DFT results

[r2SCAN+U] CaMnSe2O8 (space group I-4m2, No. 119): modulus of rigidity = 34.0 GPa, modulus of elasticity = 89.6 GPa, Poisson ratio (ν) = 0.32, calculated density = 4.05 g/cm^3, bulk modulus (K) = 77.5 GPa, universal elastic anisotropy (A_U) = 2.3
[r2SCAN shifted to the HSE06 gap] RbZnSO4Cl (space group P21/c, No. 14): n(0) = 1.57, high-frequency dielectric constant ε_∞ = 2.47, RI at 589 nm = 1.59, optical birefringence (λ → ∞) = 0.045, birefringence (λ = 589 nm) = 0.047, Abbe number = 66
[r2SCAN+rVV10] PuP2S6 (space group P42/m, No. 84): CBM effective mass = 21.00 m₀
[r2SCAN with spin–orbit coupling] Be2Tl3KF8 (space group P-3m1, No. 164): spin-splitting energy ΔE (VB) = 0.00 meV, spin-splitting parameter α of the valence band = 0.00 eV Å, conduction-electron spin splitting = 0.00 meV, coefficient α of the linear-in-k spin splitting in the conduction band = 0.00 eV Å